1. C dangling bond (backed by three C, a C on a Si site of the top layer) with added NH2 near the interface of SiO2 on the polar faces of 4H-SiC (model 4), 1.1 Å deep in 4H-SiC, interface 1, Si-face (0001) 4H-SiC/SiO2: HSE06 (remark: one site in one model; the site was built around H, so may be tight; a lower structure may be missing; the defect moves or rebonds away from this site; its depth differs with its charge; not checked against measurements) Eb (positive if bound) relative to an isolated NH2 radical at fixed charge +1 2.30 eV, binding energy (positive if bound) relative to a free NH2 radical (Fermi level at the VBM of 4H-SiC) 2.30 eV
2. near-interface Ga dangling bond (N3 backbonds) + NH2, Si3N4 on polar GaN, 0.6 Å from the Si3N4/Ga-face GaN(0001) interface (interface 1), on the GaN side: HISS (remark: one site in one model; the defect moves or rebonds away from this site; the site was built around H, so may be tight; a lower structure may be missing; the passivant also bonds to other atoms; its depth differs with its charge; not checked against measurements) binding energy (positive if bound) relative to a free NH2 radical, Fermi level at the CBM of GaN 3.36 eV
3. As dangling bond (backed by two Ga and one As) with added NH2 near the interface of Al2O3 on As-terminated GaAs(001), 1.2 Å inside GaAs from interface 2, where its bottom As-terminated (001) surface meets Al2O3: r2SCAN (remark: one site in one model; the site was built around H, so may be tight; a lower structure may be missing; the passivant also bonds to other atoms; not checked against measurements) Eb (positive if bound) relative to an isolated NH2 radical at fixed charge -1 1.26 eV, ΔEb (positive if bound) relative to a free NH2 radical for EF = E_VBM(GaAs) 2.21 eV, Eb relative to an isolated NH2 radical (positive if bound), EF at midgap of GaAs 1.79 eV, binding energy (positive if bound) relative to a free NH2 radical, Fermi level at the CBM of GaAs 1.36 eV
4. Si_3≡Si• plus NH2 near the Si(001) interface with Si2N2O, 1.0 Å on the silicon side of interface no. 2: HSE06 (remark: one site in one model; the site was built around H, so may be tight; a lower structure may be missing; the passivant also bonds to other atoms; its depth differs with its charge; not checked against measurements) Eb (positive if bound) relative to an isolated NH2 radical at fixed charge 0 3.07 eV, binding energy relative to the gas-phase NH2 radical (positive when bound), Fermi energy at the VBM of Si 3.07 eV, binding energy relative to an isolated NH2 radical (positive if bound), EF at the middle of the Si gap 3.07 eV, Eb relative to an isolated NH2 radical (positive if bound), EF at the conduction-band minimum of Si 2.87 eV